We ran DFT-PBEsol on InGaAs2 (Cm) (+0.8% uniaxial strain along [010]) and found that its longest As bond length in the first coordination shell is 2.637 Å and its average strain perpendicular to the loading direction is -0.213 %.